crystal	case	theory	remark	molecular adsorption energy (negative if bound) [eV]
amorphous SiO2 surface with an OH density of 4.1 nm⁻²	WF6 adsorbed on a full inhibitor layer of bis(dimethylamino)dimethylsilane (bound by SiMe2(NMe2)2 + H* → SiC4H12N* + C2H7N; 2.1 per nm²), 1.45 nm² cell	rev-vdW-DF2//r2SCAN+rVV10	not checked against measurements; one patch of a glass that a learned potential made; the slab has a lower form	-0.36